When rhombohedral potassium metaniobate is calculated with r²SCAN, the calculated band gap is 2.71 eV.